| crystal | space group | system | theory | remark | formation enthalpy [eV atom⁻¹] | observed |
|---|---|---|---|---|---|---|
| monoclinic Cu2AlGaSe2Te2 | C2 | - | DFT-HSE06 | - | -0.58 | - |
| Au2AgZn4 | R-3m | - | DFT-HSE06 | doubtful: it includes the strain energy of another functional's geometry | -0.18 | - |
| hexagonal Ta4C2SbAs | P-6m2 | - | SevenNet-0 (machine-learned potential) | - | -0.53 | - |
| cubic Ti4CuAg11 | Pm-3m | - | DFT-PBEsol | - | 0.08 | - |
| Zr4C2TeSe | P-6m2 | - | DFT-HSE06 | doubtful: it includes the strain energy of another functional's geometry | -1.25 | - |
| monoclinic Sr2Ag2ZrSe5 | C2/m | - | BLYP | doubtful: it includes the strain energy of another functional's geometry | -1.34 | - |
| monoclinic PbCdI4 | C2/m | sheet, 1-layer-thick film | SCAN+rVV10 | doubtful: it includes the strain energy of another functional's geometry | -0.82 | - |
| monoclinic In2MnZr2Se6 | C2/m | - | SevenNet-0 (machine-learned potential) | - | -0.89 | - |
| Ag3Hg2In3Se8 | P-4 | - | PET-MAD-S 1.6 (machine-learned potential) | - | -0.46 | - |
| pyrochlore Pb2Ta2O7 | Fd-3m | - | TPSS | doubtful: it includes the strain energy of another functional's geometry | -2.27 | - |
| orthorhombic Rb3NbS2Te2 | Fmm2 | - | PET-OMat-S (machine-learned potential) | - | -1.03 | - |
| CrIn2S4 | Imma | - | PET-OMat-S (machine-learned potential) | - | -0.56 | - |
| monoclinic Pb6Sn6S8Te3Se | Cm | - | MS-B86bl | doubtful: it includes the strain energy of another functional's geometry | -0.33 | - |
| trigonal Ru3Ir2Co | P-3m1 | - | DFT (LDA) | doubtful: it includes the strain energy of another functional's geometry | 0.08 | - |
| monoclinic Cs2SrZn2S4 | C2/m | - | WC | doubtful: it includes the strain energy of another functional's geometry | -1.39 | - |
| cubic SrMgLaIn | F-43m | - | PET-OMAD-S (machine-learned potential) | - | -0.31 | - |
| monoclinic K2PdCd2Cl8 | C2/m | - | MACE-MPA-0 (machine-learned potential) | - | -1.32 | - |
| tetragonal CaAlSi | I41md | - | rVV10 | doubtful: it includes the strain energy of another functional's geometry | -0.37 | - |
| Ag2H2F5 | Immm | - | DFT-r2SCAN | - | -1.40 | - |
| monoclinic Zr2SSeTe2 | Pm | sheet, 1-layer-thick film | N12 | doubtful: it includes the strain energy of another functional's geometry | -1.11 | - |
| tetragonal Mo5Ag2 | I4/mmm | - | WC | doubtful: it includes the strain energy of another functional's geometry | 0.27 | - |
| monoclinic Cu2HgSnSe2Te2 | C2 | - | PET-OMAD-S (machine-learned potential) | - | -0.18 | - |
| PtSCl2 | P-1 | - | rev-vdW-DF2 | - | -0.47 | - |
| orthorhombic W3Ag | Immm | - | DFT-PBEsol | - | 0.54 | - |
| tetragonal Mg4PtCu | I422 | - | r²SCAN+D3(BJ)-ATM | - | -0.42 | - |
| monoclinic Sr2CaV2O8 | Cm | - | DFT (LDA) | doubtful: it includes the strain energy of another functional's geometry | -3.27 | - |
| tetragonal BaSr2Fe2O6 | I4/mmm | - | DFT (LDA) | not the ground state; doubtful: it includes the strain energy of another functional's geometry | -2.56 | - |
| monoclinic MgZn2HgSe2Te2 | Pm | - | DFT-HSE06 | - | -0.71 | - |
| monoclinic HfSbSe4 | C2/m | sheet, 1-layer-thick film | r²SCAN-L | doubtful: it includes the strain energy of another functional's geometry | -0.79 | - |
| tetragonal Ir3Si | I4/mcm | - | vdW-DF2 | doubtful: it includes the strain energy of another functional's geometry | -0.12 | formation enthalpy = -36.7 kcal/mol (298 K) |
| monoclinic HgZn2Te3 | Cc | - | DFT-r2SCAN | - | -0.44 | - |
| monoclinic Li2ZnSiSe2Te2 | C2 | - | DFT-PBEsol | - | -0.63 | - |